Calculated properties

Q: What does r²SCAN + spin-orbit coupling give for Mn3CrNb2 in No. 166?
A: The orbital moment per Nb atom (M ∥ c) is 0.003 Bohr magnetons, the orbital moment per Mn atom (M ∥ c) is 0.005 Bohr magnetons, the local orbital moment on Nb for spin quantisation along the a axis is 0.004 Bohr magnetons, the local orbital moment on Cr for spin quantisation along the a axis is -0.015 Bohr magnetons and the local orbital moment on Mn for spin quantisation along the a axis is 0.003 Bohr magnetons.

Q: What does r²SCAN with HSE06 band edges give for Mn incorporated on the Y sublattice in YVO4 (yttrium vanadate) in No. 141 (optimal growth conditions for forming the defect) (remark: further charges may be stable)?
A: The formation energy at the VBM for charge state +3 is -0.85 eV and the formation energy at the VBM for charge state 0 is 1.64 eV.

Q: What does r2SCAN give for PtPd2Mg3Y3 in No. 189?
A: The V_zz at the Pt nucleus is 8.81 ×10²¹ V/m² and the asymmetry parameter of the electric field gradient at Pt is 0.00.

Task: estimate the HSE06 result for a Se antisite on the W site in ordered WSe0.5S1.5 in No. 6 (Wyckoff position 1a (0, 0, 0)).
Answer: acceptor ionization energy (0/-1) 0.77 eV, (0/-1) charge transition level below the CBM 0.77 eV, (-1/-2) charge transition level above the VBM 1.34 eV and (-1/-2) charge transition level below the CBM 0.19 eV

Q: What does r²SCAN with HSE06 band edges give for S on F's site in BaWTeO5F2 in P21/c (site 4e at 0.0 0.67 0.97, in the growth that favours it most) (remark: further charges may be stable)?
A: The formation energy at the VBM for charge state +2 is 0.33 eV.

Task: estimate the HSE06 + spin-orbit coupling result for electrons in TiMo2Se4S2 in P3m1.
Answer: peak thermoelectric power factor per relaxation time at 300 K 13 ×10¹⁰ W/(m K² s), peak thermoelectric power factor per relaxation time at 600 K 18 ×10¹⁰ W/(m K² s) and peak thermoelectric power factor per relaxation time at 900 K 17 ×10¹⁰ W/(m K² s)

Task: estimate the r²SCAN+rVV10 result for Bi3Ba10Sb3 in No. 189.
Answer: heat of formation -1.2 eV atom⁻¹

Task: estimate the HSE06 + spin-orbit coupling result for electrons in ScOCl in Pmmn.
Answer: absolute Seebeck coefficient S(T = 300 K) at doping level N = 1e+18 cm⁻³ -691 μV/K, absolute Seebeck coefficient S(T = 300 K) at doping level N = 1e+19 cm⁻³ -493 μV/K, absolute Seebeck coefficient S(T = 300 K) at doping level N = 1e+20 cm⁻³ -298 μV/K and absolute Seebeck coefficient S(T = 300 K) at doping level N = 1e+21 cm⁻³ -131 μV/K

Task: estimate the r²SCAN with HSE06 band edges result for Mn incorporated on the Sc sublattice in ScAgS2 in No. 164 (optimal growth conditions for forming the defect).
Answer: defect formation energy E^f for a mid-gap Fermi level 0.27 eV

Task: estimate the HSE06 result for a disordered solid solution of CdxZn1−xSnAs2 (x = 0.9) in No. 122.
Answer: calculated E_gap with SO coupling 0.23 eV and calculated bandgap bowing coefficient b 0.10 eV

Q: What does HSE06 give for ScBa2O4 in No. 139?
A: The calculated band gap is 0.2 eV.

Task: estimate the r²SCAN + spin-orbit coupling result for ZrP2 (zirconium diphosphide) in No. 62 (remark: The undoped crystal's own electrons and holes change the coefficient by 10 μV/K or more up to 10²¹ per cm³ at 300 K, up to 10²¹ at 600 K and up to 10²¹ at 900 K, and the second set's often at heavier doping and lower temperature too. Those values, of which some even have their sign reversed, hang on the overlap, and on giving electrons and holes the same relaxation time. r2SCAN can close a real gap. HSE06 gives these bands no gap).
Answer: Seebeck coefficient S_c of the undoped material at 600 K -20 μV/K

Q: What does r²SCAN with HSE06 band edges give for a Sr monovacancy in WSrON2 in No. 1 (1a position, fractional coordinates 0.49, 0.53, 0.48, equilibrated with the crystal's decomposition phases)?
A: The formation energy at the VBM for charge state +4 is 1.27 eV.

Q: What does r²SCAN + spin-orbit coupling give for Al3Rh4Cr in No. 47?
A: The magnetic anisotropy energy density is 0.13 MJ/m³ and the magnetic anisotropy energy (MAE) is 0.086 meV per magnetic atom.

Task: estimate the r2SCAN result for Al2K2Sb2O7 in No. 164 (evaluated at temperature T = 300 K).
Answer: median heat-carrier lifetime in the most thermally conductive direction 2.0 ps

Task: estimate the r2SCAN result for In2AgSr8 in No. 12.
Answer: net spin moment 0.0 μB per atom

Q: What does r²SCAN + spin-orbit coupling give for Ga4NiCo3 in No. 123?
A: The magnetic anisotropy energy density is 0.074 MJ/m³ and the magnetic anisotropy energy (MAE) is 0.014 meV per magnetic atom.

Q: What does r²SCAN and r²SCAN+rVV10 give for ordered MgTe0.8Se0.2 in No. 156 (remark: signs depend on the cell's orientation)?
A: The r33 Pockels coefficient is -0.16 pm/V.

Q: What does r²SCAN+rVV10 give for tetragonal Nb3B2(111) grown on cubic YB12(111) (remark: the work of separation and contact potential missed their lab checks)?
A: The work function difference (film minus the substrate) is -0.94 eV.

Task: estimate the r2SCAN result for RhHgTlF6 in No. 149.
Answer: V_zz at the Hg nucleus 16.3 ×10²¹ V/m², asymmetry parameter of the electric field gradient at Hg 0.00, abs(C_Q) for Hg 152 MHz and highest zero-field quadrupole resonance frequency of the Hg nuclei 76.1 MHz

Task: estimate the r²SCAN + spin-orbit coupling result for Fe2RhAu in I4/mmm.
Answer: orbital moment per Fe atom (M ∥ c) 0.061 Bohr magnetons, orbital moment per Rh atom (M ∥ c) 0.032 Bohr magnetons, local orbital moment on Fe for spin quantisation along the a axis 0.054 Bohr magnetons and local orbital moment on Rh for spin quantisation along the a axis 0.048 Bohr magnetons

Task: estimate the r2SCAN result for IrNi2Ca2 in No. 15.
Answer: V_zz at the Ir nucleus -10.3 ×10²¹ V/m², asymmetry parameter of the electric field gradient at Ir 0.36, abs(C_Q) for Ir 202 MHz and highest zero-field quadrupole resonance frequency of the Ir nuclei 103 MHz

Q: What does r²SCAN + spin-orbit coupling give for Ru5FeNb2B2 in No. 127?
A: The local orbital moment on Fe for spin quantisation along the a axis is 0.055 Bohr magnetons.

Q: What does r2SCAN give for IrMnYbGe2 in No. 119?
A: The abs(C_Q) for Ir is 85.4 MHz and the highest zero-field quadrupole resonance frequency of the Ir nuclei is 42.7 MHz.

Task: estimate the r²SCAN with HSE06 band edges result for Mn incorporated on the Zn sublattice in B4 zinc(II) oxide (optimal growth conditions for forming the defect).
Answer: formation energy at the VBM for charge state +1 -1.30 eV and formation energy at the VBM for charge state 0 0.17 eV

Q: What does r2SCAN give for Ca4C3S in No. 2?
A: The net spin moment is 0.0 μB per atom.

Task: estimate the r2SCAN result for Ir2RhMn in No. 139.
Answer: V_zz at the Ir nucleus 3.78 ×10²¹ V/m², asymmetry parameter of the electric field gradient at Ir 0.00, abs(C_Q) for Ir 74.6 MHz and highest zero-field quadrupole resonance frequency of the Ir nuclei 37.3 MHz

Q: What does r2SCAN give for NbTaMgO6 in No. 18?
A: The 1D u_rms(Mg) at 0 K is 0.051 Å, the 1D u_rms(Ta) at 0 K is 0.027 Å, the 1D u_rms(Nb) at 0 K is 0.032 Å and the 1D u_rms(O) at 0 K is 0.053 Å.

Task: estimate the r²SCAN + spin-orbit coupling result for Y4CoPd3 in P4/mmm.
Answer: magnetic anisotropy energy density -0.045 MJ/m³ and magnetic anisotropy energy (MAE) -0.047 meV per magnetic atom

Q: What does r2SCAN give for NdTa7O19 (neodymium heptatantalate) in No. 188 (evaluated at temperature T = 300 K)?
A: The specific-heat-weighted anharmonic phonon linewidth in percent of frequency is 5.4.

Q: What does r2SCAN give for Au-197 Moessbauer spectrometry of Au2Cu6Ge in No. 10?
A: The Mössbauer quadrupole splitting of gold is -0.87 mm/s, the V_zz at the Au nucleus is -7.97 ×10²¹ V/m² and the asymmetry parameter of the electric field gradient at Au is 0.42.

Q: What does r2SCAN give for AuPtRhBa6 in No. 163?
A: The V_zz at the Pt nucleus is -4.10 ×10²¹ V/m², the asymmetry parameter of the electric field gradient at Pt is 0.00, the V_zz at the Au nucleus is -2.12 ×10²¹ V/m², the asymmetry parameter of the electric field gradient at Au is 0.00, the abs(C_Q) for Au is 28.1 MHz and the highest zero-field quadrupole resonance frequency of the Au nuclei is 14.0 MHz.